Computed values

Q: What does HSE06+SOC give for the junction between AlAs and Al0.1875Ga0.8125As0.875P0.125 grown on GaAs(110)?
A: The electron barrier from AlAs into Al0.1875Ga0.8125As0.875P0.125 is 0.071 eV, the hole barrier from AlAs into Al0.1875Ga0.8125As0.875P0.125 is -0.425 eV, the calculated bandgap of AlAs is 1.969 eV and the calculated bandgap of Al0.1875Ga0.8125As0.875P0.125 is 1.615 eV.